1. In2Ge3Sb2 in Pm, no spin: r2SCAN+rVV10 formation energy -0.05 eV per atom